First-principles data

Compound  Space group  System  Functional  Distance from the Ge atom to its nearest neighbour, Te (charge +1) [Å]  Displacement of the Ge atom from the lattice site (charge +1) [Å]
ordered Mg₀.₇₅Cd₀.₂₅Te  P4̄3m, cubic  Ge dopant on a Cd site (GeCd), chemically ordered alloy  HSE06  2.76  0.00